We ran LDA on Ce-substituted α-PbO2-type TiO2 (1 Ce_Ti per 8 f.u.) (stress-free) (remark: the same calculation in r2SCAN+rVV10 missed its lab check; the α-PbO2-type cell is partly reconstructed; these methods wrongly put other TiO2 phases below rutile; the α-PbO2-type cell's phonons weren't tested) and found that its total energy with respect to the rutile phase is -76.2 meV per formula unit.
When Y substituting for Si in 4H-SiC (4H polytype, charge 0, spin 1/2, on the quasi-cubic site of Si, about Cs symmetry, nucleus: C with 3 Si at 1.81 to 1.83 Å and 1 Y at 2.20 Å, 3.77 Å from the atom with the most spin, mean of 2 alike) is calculated with HSE, the isotropic ¹³C hyperfine coupling constant is 2.79 MHz, the b(¹³C) (where A∥ = a + 2b) is 3.89 MHz, the net spin within the atom's Voronoi cell is 0.038 electrons, the s-orbital spin population in the atom's PAW sphere is 0.001 electrons and the p-projected spin magnetization within the atom's PAW sphere is 0.021 electrons.
When the gas-phase reaction Zn(C2H5)(dmap) → ZnH(C2H5) + CH3N(CH3)CH2C(CH3)O (dmap: 1-dimethylamino-2-propoxide) is calculated with transition-state theory on ωB97M-V//PBE0-D3(BJ) with Lindemann falloff (remark: this method missed its lab check on main-group rates; the saddle lies below the separated products), the log10 k(T, p) in s⁻¹ for T = 300 °C, p = 100 Pa, bath gas N2 is 0.1.
We ran r²SCAN+rVV10//rev-vdW-DF2 on the reaction Ru(acac)2(CO)2* → Ru(CH3C(O)CHC(CH2)O)(acac)(CO)2* + H* on Ru(0001) (acac: acetylacetonate) (remark: the same calculation in rev-vdW-DF2 missed its lab check) and found that its E_TS − E_IS, with the adsorbed reactant as initial state is 0.05 eV and its transition-state energy relative to the gas-phase reactant is -3.65 eV.
When a freestanding (001)-oriented Hf0.5Zr0.5O2 thin film 6 cation layers thick, cut from the ferroelectric orthorhombic Pca2_1 phase (polar axis c, Hf and Zr in alternate planes, with 1 × (O replaced by NH) on each face per 26 Å² cell, faces named by its polarization as cut) is calculated with r²SCAN on r²SCAN+rVV10 geometries (remark: not checked against measurements), the E(parent bulk) − E(monoclinic P21/c bulk) is 55.3 meV per cation.
We ran rev-vdW-DF2 on the band of the bend of H bonded to two Si (the lower in wavenumber of 2 such; one mode per cell) at the reacting site after the step Cl* + H* → HCl(g) (with both atoms from the first of two neighbouring top atoms that aren't dimerised (SiH-Cl and SiH-H); each site atom also has an outer H) on otherwise H-terminated Si(001)-2×1 (2.4 nm² cell) (remark: not checked against measurements; the product may have lower forms) and found that its infrared band strength per cell for out-of-plane polarisation is 0.0 km/mol.
When P substituting for N in monoclinic ordered Ga0.125Al0.875N (space group Cm) (an ordered alloy, on the 2a site with 3 Al + 1 Ga neighbours at a mean 1.91 Å, in the growth that favours it most, with chemical potentials relative to the elements of -0.78 eV for P and -1.03 eV for N) is calculated with r²SCAN with HSE06 band edges + a polaron self-interaction correction (remark: not checked against measurements), the ΔE_f(q = +1) with the Fermi energy at the VBM is 2.90 eV.
When gas-phase fragmentation of the SCl2⁻ anion to Cl⁻ and neutral SCl is calculated with ωB97M-V//ωB97X-D3(BJ) (remark: not checked against measurements), the D(0 K) is 0.99 eV.
When Al substituting for Ga next to a vacancy on the Ga sublattice in wurtzite GaN (charge 0, spin 3/2, about Cs symmetry) is calculated with r²SCAN on HSE06 geometries, the net unpaired spin on all aluminum atoms combined is 0.00 electrons, the net unpaired spin on all gallium atoms combined is -0.06 electrons and the net unpaired spin on all nitrogen atoms combined is 3.06 electrons.
We ran r²SCAN ΔSCF on r²SCAN+rVV10 geometries on an O atom (in C6H19GaHfN3O2; bonded to Ga and Hf) of the adsorbed product of the step Ga-O-H* + Hf(NMe2)4 → Ga-O-Hf(NMe2)3* + HNMe2 (earlier: GaMe3 binds at O-H and loses Me as CH4, then H2O replaces the grafted group's Me with OH, releasing CH4 (twice)) on α-cristobalite SiO2(101) slab with single (Q3) silanols at a coverage of 4.9 nm⁻² (coverage 0.61 per nm²) (remark: its lab check passed, but had no case like this; the product may have lower forms) and found that its O 1s XPS peak position on a binding-energy scale zeroed at the adsorbate-free surface's vacuum level and calibrated with one measured line is 536.05 eV, its O 1s binding energy shift relative to the substrate peak is -1.92 eV, its initial-state component of the O 1s binding energy shift with respect to the substrate line is -0.88 eV and its ΔBE_final(O 1s) vs. substrate peak is -1.04 eV.
When As substituting for B in c-BN (neutral) is calculated with r²SCAN, the on-site force constant of As along the softest direction is 26.2 eV/Å², the intermediate principal on-site spring constant k_mid of arsenic is 43.2 eV/Å² and the on-site spring constant k_max of arsenic in the direction of greatest stiffness is 43.2 eV/Å².
We ran RPBE//rev-vdW-DF2 on Al(CH3)2Cl adsorbed on Al/Ni-terminated NiAl(110) precovered with 12.8 Al per nm² (0.94 nm² cell) (remark: the same calculation in rev-vdW-DF2 missed its lab check on clean surfaces) and found that its surface binding energy of the adsorbate, E_b (negative if bound) is -0.49 eV and its E_ads − E_ads(clean surface), positive if weaker is -0.23 eV.
We ran HISS on interstitial O in amorphous In-Ga-O with an In/Ga atomic ratio of 2/1 (at a site where it rests at charge 0 as a peroxide ion, with O bonded to In at 2.18 Å, In at 2.23 Å, In at 2.26 Å, and O bonded to In at 2.17 Å, In at 2.43 Å, In at 2.56 Å) (remark: a learned potential made the glass; not checked against measurements, and a related check on crystals missed; one site in one model) and found that its charge-state transition level (0/2-) under the CBM is 1.30 eV and its charge-state transition level (0/2-) referenced to the VBM is 2.22 eV.
We ran transition-state theory on ωB97M-V//r²SCAN+rVV10 on the reaction O-H* + Hf(NEtMe)4 → O-Hf(NEtMe)3* + HNEtMe (Hf(NEtMe)4 = tetrakis(ethylmethylamido)hafnium) at a full inhibitor layer of acetylacetone (enol) (bound by Hacac + OH* → C5H7O2* + H2O; 3.3 per nm²), less one molecule per cell, on a-HfO2 with a surface OH coverage of 6.7 per nm² (1.19 nm² cell, gas at 10 Pa) (remark: not checked against measurements; crowded by its periodic images; one patch of a glass that a learned potential made; with estimated vibrations) and found that its k_B T² d ln k/dT for the reaction from the adsorbed state at 250 °C is 1.50 eV and its log10 of the surface reaction rate constant relative to the adsorbed state, k in s⁻¹, T = 250 °C is -6.5.
We ran r²SCAN on tetragonal (P42/nmc) ZrO2 with Ba on 3.12% of the cation sites and compensating vacancies on 1.56% of the O sites (stress-free, one quasi-random Zr31BaO63 cell) (remark: not checked against measurements; the cell is held, and may deform if free) and found that its orientationally averaged ε_∞ is 5.02.
When a melt-quenched MoO2 interlayer about 7 Å thick between bcc Mo(110) electrodes (the lowest in energy of 3 small samples, listed from the bottom up, close-packed rows parallel) is calculated with r²SCAN (remark: a learned potential made the glass; the film has reacted with the leads), the net sheet charge density of the lower Mo (Bader partitioning) is 4.6 e/nm², the MoO2 net Bader charge per unit interface area is -11.5 e/nm² and the net sheet charge density of the upper Mo (Bader partitioning) is 6.9 e/nm².
When an isolated H⁰–As⁰ atom pair (lowest electronic state found, spin-unrestricted) is calculated with scalar-relativistic r²SCAN, the net number of unpaired electrons at 1.2 Å is 2 and the net number of unpaired electrons at 1.3 Å is 2.
We ran HISS on nitrogen substituting for oxygen in amorphous indium zinc oxide with In:Zn = 1:1 (at an O site originally bonded to In at 2.08 Å, In at 2.12 Å, In at 2.15 Å) (remark: a learned potential made the glass; not checked against measurements, and a related check on crystals missed; a single hole may be bound too weakly; one site in one model; may include the glass's own relaxation) and found that its charge-state transition level (0/-) under the CBM is 0.48 eV and its charge-state transition level (0/-) referenced to the VBM is 2.35 eV.
We ran r²SCAN+rVV10//PBE0-D3(BJ) on the gas-phase reaction MoCl4 → MoCl3 + Cl and found that its reaction enthalpy at 298 K is 359.7 kJ mol⁻¹.
When As substituting for Si in β-Si3N4 (space group P6_3/m) (charge 0, spin 1/2, about Cs symmetry, nucleus: Si with 4 N at 1.72 to 1.74 Å, 5.87 Å from the atom with the most spin, mean of 2 alike) is calculated with PBEsol on HSE06 geometries (remark: this charge is never the stable one), the net spin within the atom's Voronoi cell is 0.005 electrons.
We ran r²SCAN+rVV10 with HSE06 band edges on Cu substituting for Mo in 3R-MoS2 (space group R3m) (in the growth that favours it most, with chemical potentials relative to the elements of -0.49 eV for Cu and -2.82 eV for Mo) (remark: not checked against measurements) and found that its ΔE_f(q = +2) with the Fermi energy at the VBM is 4.21 eV, its ΔE_f(q = +1) with the Fermi energy at the VBM is 3.75 eV, its ΔE_f(q = 0) with the Fermi energy at the VBM is 3.71 eV, its ΔE_f(q = -1) with the Fermi energy at the VBM is 4.18 eV, its ΔE_f(q = -2) with the Fermi energy at the VBM is 5.25 eV and its formation energy with the Fermi level at midgap is 3.46 eV.
When the gas-phase dissociation La(vinyl)Cl2⁺ (rearranged) → LaCl2 + C2H3⁺ is calculated with ωB97M-V//ωB97X-D3(BJ) (remark: not checked against measurements), the D(0 K) is 3.70 eV.
We ran r²SCAN+rVV10//rev-vdW-DF2 on CoAl(110), Al/Co-terminated: cyclo[CCHCHCHCH]* → cyclo[CCCHCHCH]* + H* (remark: the same calculation in rev-vdW-DF2 missed its lab check; the slab's lower magnetic state isn't used) and found that its E_TS − E_IS, with the adsorbed reactant as initial state is 0.28 eV.
When the gas-phase ion-pair formation e⁻ + ZnMe(NEt2) → Zn(NEt2)⁺ + CH3⁻ + e⁻ is calculated with ωB97M-V//ωB97X-D3(BJ) (remark: not checked against measurements), the thermochemical onset at 0 K is 10.36 eV.
We ran B3LYP-D4/C-PCM with no outer waters on the aqueous [Ru(C2H3O2)(OH)(H2O)4]⁺ ion (octahedral, doublet, ligand bound by 1 carboxyl O; ligand, in any protonation state: acetate) (remark: a structure keeps a stray imaginary mode) and found that its O–H bond length for the most positively charged H is 0.973 angstrom, its vibrational ZPE is 437.2 kJ mol⁻¹ and its number of atoms coordinated to Ru is 6.
We ran transition-state theory on HSE06-D3(BJ)//r²SCAN+rVV10 on the reaction Mo(C6H6)2 → Mo(C6H6)* + C6H6 at a full inhibitor layer of aniline (bound by aniline + OH* → C6H6N* + H2O; 4.5 per nm²), less one molecule per cell, on a-Al2O3 with a surface OH coverage of 7.2 per nm² (1.11 nm² cell, gas at 10 Pa) (remark: not checked against measurements; a structure isn't fully relaxed; from a constrained structure, not a true saddle; one patch of a glass that a learned potential made; the constraint may raise the top; the slab has a lower form; with estimated vibrations) and found that its log10 of the net turnover frequency in s⁻¹ at 150 °C, neglecting competing reactions is -50.2, its log10 of the net turnover frequency in s⁻¹ at 250 °C, neglecting competing reactions is -40.4 and its log10 of the net turnover frequency in s⁻¹ at 350 °C, neglecting competing reactions is -33.8.
We ran scalar-relativistic CCSD(T) on an isolated O⁰–Cr⁰ atom pair (lowest electronic state found, head-on collision, by centre-of-mass energy) (remark: not checked against measurements) and found that its minimum internuclear distance at a collision energy of 1000 eV is 0.3686 angstrom and its minimum internuclear distance at a collision energy of 3000 eV is 0.2284 angstrom.
We ran ωB97M-V//ωB97X-D3(BJ) on the gas-phase DEA reaction BCl(NH2)2 + e⁻ → B(NH2)2⁻ + Cl (remark: not checked against measurements) and found that its thermochemical onset at 0 K is 5.34 eV.
We ran LDA on r²SCAN+rVV10 geometries on an unsupported (101) nanosheet comprising 6 cationic layers of t-ZrO2 (P42/nmc) (indexed on a 3.6 × 3.6 × 5.2 Å cell, bare, doped with 2 Al for Zr and 1 O vacancy per 45 Å² cell, dopants in the outermost cation layer) (remark: the same calculation in r2SCAN+rVV10 missed its lab check; the doped film is only metastable with the dopants in the middle) and found that its dopant segregation energy referenced to the central layers of the film (negative values favour segregation) is -0.507 eV per Al.
When the aqueous conversion of [TaOF3(OH)(H2O)]⁻ (octahedral, singlet) to [TaF3(OH)3(H2O)]⁻ (pentagonal bipyramidal, singlet) (balanced by liquid water) is calculated with ωB97M-V/SMD//B3LYP-D4 with 12 explicit outer waters and a learned potential's vibrations (remark: not checked against measurements; unsure by about 10 kJ/mol), the standard Gibbs energy change (ΔG°, 25 °C) is 32.0 kJ mol⁻¹.
We ran r²SCAN-D4//ωB97X-D3(BJ) on the gas-phase dissociative electron attachment e⁻ + BEtCl2 → BCl2⁻ + C2H5 (remark: not checked against measurements) and found that its thermochemical onset at 0 K is 2.91 eV.
When Cu_i diffusion in zinc-blende InP (path: the lowest for long-range travel, charge +1) is calculated with r²SCAN, the migration barrier is 0.75 eV.